Calculated properties

- SnCd2O4 (Pbam), (010) face, 5.0 Å film: PBE+D3 (remark: doubtful: it includes the strain energy of another functional's geometry) surface energy per unit area 1.23 J/m^2
- Ni3Ta (Pmmn), (001) face, 13.5 Å film: EAM (force field) surface energy per unit area 2.72 J/m^2